Calculations on C12H12CoN8 in P21/c with r²SCAN+rVV10 yield a C11 of 26.2 GPa, a C12 of 15.9 GPa, a C13 of 29.8 GPa, a C22 of 33.2 GPa, a C23 of 18.7 GPa and a C33 of 112 GPa.
Calculations on rhombohedral LiMn₃(HSeO₃)₆(SeO₃)₂ in R-3, No. 148 with r²SCAN+U yield a C11 of 82.8 GPa, a C12 of 23.9 GPa, a C13 of 15.6 GPa, a C33 of 64.3 GPa, a C44 of 18.4 GPa and a C14 of -5.4 GPa.
Calculations on monoclinic Sr₃Al₂Si₄ in C2/m, No. 12 with r2SCAN meta-GGA yield a C46 of -1.8 GPa.
With r2SCAN meta-GGA, we obtain for orthorhombic Sc₆CuAu₅ in Cmmm, No. 65 a C11 of 175 GPa, a C12 of 76.8 GPa, a C13 of 94.9 GPa, a C22 of 154 GPa, a C23 of 86.6 GPa and a C33 of 151 GPa.
Calculations on rhombohedral NaAuH₂ in R-3m, No. 166 with r2SCAN meta-GGA yield a C11 of 28.2 GPa, a C12 of 13.6 GPa, a C13 of 18.8 GPa, a C33 of 61.7 GPa, a C44 of 9.6 GPa and a C14 of -1.9 GPa.
With r2SCAN meta-GGA, we obtain for Fe5Co3 in R-3m a C11 of 391 GPa, a C12 of 128 GPa, a C13 of 104 GPa, a C33 of 396 GPa, a C44 of 107 GPa and a C14 of -29.0 GPa.
With r2SCAN meta-GGA, we obtain for triclinic LiTiO(PO₄) a C11 of 122 GPa, a C12 of 56.7 GPa, a C13 of 82.6 GPa, a C22 of 159 GPa, a C23 of 57.7 GPa and a C33 of 181 GPa.
Calculations on NbRu3Si2 in P4/mmm with r2SCAN meta-GGA yield a C11 of 461 GPa, a C12 of 149 GPa, a C13 of 199 GPa, a C33 of 403 GPa, a C44 of 87.2 GPa and a C66 of 85.0 GPa.
With r²SCAN+rVV10, we obtain for orthorhombic RbFe₂Se₃ in Cmcm, No. 63 a C11 of 34.5 GPa, a C12 of 15.7 GPa, a C13 of 16.2 GPa, a C22 of 28.8 GPa, a C23 of 9.7 GPa and a C33 of 66.6 GPa.
With r2SCAN meta-GGA, we obtain for orthorhombic ZrIrP in Pnma, No. 62 a C44 of 125 GPa, a C55 of 122 GPa and a C66 of 118 GPa.
With r2SCAN meta-GGA, we obtain for monoclinic MnRh₃As₄ in Pm, No. 6 a C11 of 215 GPa, a C12 of 93.5 GPa, a C13 of 93.4 GPa, a C22 of 174 GPa, a C23 of 70.9 GPa and a C33 of 180 GPa.
Calculations on orthorhombic Ca₂LaZn₂ in Cmcm, No. 63 with r2SCAN meta-GGA yield a C11 of 53.0 GPa, a C12 of 16.5 GPa, a C13 of 19.4 GPa, a C22 of 47.0 GPa, a C23 of 25.7 GPa and a C33 of 56.4 GPa.
Calculations on monoclinic Ca₂Pd₂Sn in C2/c, No. 15 with r2SCAN meta-GGA yield a C46 of 1.6 GPa.
Calculations on orthorhombic SrCaZn₃ in Cmcm, No. 63 with r2SCAN meta-GGA yield a C11 of 41.4 GPa, a C12 of 27.2 GPa, a C13 of 28.7 GPa, a C22 of 57.6 GPa, a C23 of 33.4 GPa and a C33 of 64.8 GPa.
Calculations on monoclinic ScNb₃Mn₈ in Cm, No. 8 with r2SCAN meta-GGA yield a C46 of -0.2 GPa.
With r2SCAN meta-GGA, we obtain for hexagonal Sc₃Mn₃Al₇Si₅ in P6₃/mmc, No. 194 a C11 of 282 GPa, a C12 of 63.5 GPa, a C13 of 48.0 GPa, a C33 of 254 GPa and a C44 of 113 GPa.
With r²SCAN+U, we obtain for cubic Dy₂V₂O₇ in Fd-3m, No. 227 a C11 of 374 GPa, a C12 of 137 GPa and a C44 of 88.8 GPa.
With r2SCAN meta-GGA, we obtain for triclinic Ca₂Zn₇F₁₈ in P-1, No. 2 a C44 of 28.6 GPa, a C55 of 21.4 GPa, a C66 of 32.4 GPa, a C14 of -4.4 GPa, a C15 of 0.3 GPa and a C16 of -5.6 GPa.
With r2SCAN meta-GGA, we obtain for tetragonal YFeSi₃ in I4mm, No. 107 a C11 of 214 GPa, a C12 of 77.2 GPa, a C13 of 85.5 GPa, a C33 of 233 GPa, a C44 of 71.7 GPa and a C66 of 81.8 GPa.
With r2SCAN meta-GGA, we obtain for Na3Gd(CO3)3 in Ama2 a C11 of 149 GPa, a C12 of 38.5 GPa, a C13 of 48.9 GPa, a C22 of 139 GPa, a C23 of 47.4 GPa and a C33 of 80.3 GPa.
Calculations on rhombohedral CaLa₂SnO₆ in R-3, No. 148 with r2SCAN meta-GGA yield a C15 of -17.0 GPa.
With r2SCAN meta-GGA, we obtain for LaZrPd2 in P4/mmm a C11 of 140 GPa, a C12 of 79.2 GPa, a C13 of 75.4 GPa, a C33 of 151 GPa, a C44 of 16.1 GPa and a C66 of 39.4 GPa.
With r2SCAN meta-GGA, we obtain for monoclinic EuMoO₄F in P2₁/c, No. 14 a C11 of 128 GPa, a C12 of 58.8 GPa, a C13 of 55.9 GPa, a C22 of 126 GPa, a C23 of 48.4 GPa and a C33 of 138 GPa.
Calculations on cubic HfZrCo₄ in F-43m, No. 216 with r2SCAN meta-GGA yield a C11 of 264 GPa, a C12 of 130 GPa and a C44 of 96.1 GPa.
Calculations on orthorhombic YFe₆Al₆ in Immm, No. 71 with r2SCAN meta-GGA yield a C44 of 57.2 GPa, a C55 of 96.9 GPa and a C66 of 62.0 GPa.
Calculations on tetragonal Sc₄RuPd₃ in P4/mmm, No. 123 with r2SCAN meta-GGA yield a C11 of 204 GPa, a C12 of 83.0 GPa, a C13 of 100 GPa, a C33 of 174 GPa, a C44 of 49.2 GPa and a C66 of 48.1 GPa.
With r2SCAN meta-GGA, we obtain for monoclinic CaMgVO₄F in C2/c, No. 15 (remark: elastically unstable) a C11 of 165 GPa, a C12 of 54.9 GPa, a C13 of 40.5 GPa, a C22 of 222 GPa, a C23 of 55.5 GPa and a C33 of 133 GPa.
With r2SCAN meta-GGA, we obtain for Hf2TiZn6 in P6/mmm a C11 of 234 GPa, a C12 of 58.3 GPa, a C13 of 77.4 GPa, a C33 of 171 GPa and a C44 of 80.7 GPa.
With r2SCAN meta-GGA, we obtain for monoclinic ScZrMo₂C₃ in Cm, No. 8 a C11 of 387 GPa, a C12 of 119 GPa, a C13 of 131 GPa, a C22 of 383 GPa, a C23 of 107 GPa and a C33 of 305 GPa.
Calculations on monoclinic CsFeP₂O₇ in P2₁/c, No. 14 with r²SCAN+U yield a C11 of 97.9 GPa, a C12 of 35.9 GPa, a C13 of 39.3 GPa, a C22 of 115 GPa, a C23 of 35.6 GPa and a C33 of 128 GPa.
With r2SCAN meta-GGA, we obtain for TaNbSb4 in Cm a C44 of 103 GPa, a C55 of 74.0 GPa, a C66 of 67.3 GPa, a C15 of 5.3 GPa, a C25 of 14.5 GPa and a C35 of -10.4 GPa.
Calculations on hexagonal Zr₄AuGeC₂ in P-6m2, No. 187 with r2SCAN meta-GGA yield a C11 of 255 GPa, a C12 of 103 GPa, a C13 of 102 GPa, a C33 of 258 GPa and a C44 of 57.7 GPa.